DFT results

When ZnIn₄Ga [I422, no. 97] is calculated with r²SCAN, the heat of formation is 0.05 eV atom⁻¹.